First-principles data

NiAuZn [Cm] by r2SCAN -> reflectance at 450 nm 55 %, reflectance at 550 nm 55 %, reflectance at 633 nm 59 %, reflectance at 650 nm 60 %
YCu6O8Cl [Fm-3m, #225] by r2SCAN -> reflectance at 450 nm 27 %, reflectance at 550 nm 25 %, reflectance at 633 nm 27 %, reflectance at 650 nm 28 %
SrAlSb [Pnma, #62] by r2SCAN+rVV10 -> reflectance at 450 nm 48 %, reflectance at 550 nm 45 %, reflectance at 633 nm 46 %, reflectance at 650 nm 46 %
Sc3HfAl8 [R3m, #160] by r2SCAN -> reflectance at 450 nm 59 %, reflectance at 550 nm 65 %, reflectance at 633 nm 64 %, reflectance at 650 nm 63 %
La2Pd3As [Fmmm, #69] by r2SCAN -> reflectance at 450 nm 44 %, reflectance at 550 nm 45 %, reflectance at 633 nm 48 %, reflectance at 650 nm 49 %
Sr2IrP [P2_1/m, #11] by r2SCAN+rVV10 -> reflectance at 450 nm 36 %, reflectance at 550 nm 36 %, reflectance at 633 nm 40 %, reflectance at 650 nm 39 %
Ca2IrZn3 [R-3m, #166] by r2SCAN -> reflectance at 450 nm 51 %, reflectance at 550 nm 59 %, reflectance at 633 nm 64 %, reflectance at 650 nm 64 %
Ta2MoSi2 [P4/mbm, #127] by r2SCAN -> reflectance at 450 nm 48 %, reflectance at 550 nm 50 %, reflectance at 633 nm 53 %, reflectance at 650 nm 53 %